Computed values

formula, space group, case, functional, result
Ti₄N₃, I4/mmm, "C(N) (site 2 of 2), 6.67% C doping", DFT (PBEsol), DOS within ~0.4 eV of EF 0.534 states/eV per atom
La₃Y₂ScTe₆, P1̄, "I(Te) (next to 3 La, 1 Sc and 2 Y), 1 of 18 replaced", HSE06 hybrid DFT, substitution energy E_sub 1.4 eV